Calculated properties

Calculations on the Y–Cu complex (Y(Hf)–Cu(i)) in m-HfO2 (charge +2, atom: O with 1 Cu at 1.82 Å, 2 Hf at 2.18 to 2.19 Å and 1 Y at 2.33 Å, 1.8 Å from the defect) with r²SCAN yield a Bader charge of O (ground state) of -1.17 e and a change in the Bader charge of O (from the perfect crystal) of 0.13 e.
Calculations on an O atom (in Cl2HO3Si; bonded to O and Si) of the adsorbed product of the step O-SiHCl2* + O3 → O-SiCl2(OOOH)* (earlier: SiHCl3 binds at O-H and loses Cl as HCl) on low-cristobalite SiO2 (101) facet terminated by single silanols at 4.9/nm² (at a coverage of 0.61/nm²) with r2SCAN on r2SCAN+rVV10 geometries (remark: the product may have lower forms) yield a Bader charge of O (ground state) of -0.84 e, a Bader charge of O (with the core hole, counting its charge) of -0.48 e and an adsorbate's gain of Bader electrons with the core hole (which overstates the charge transfer) of 0.10.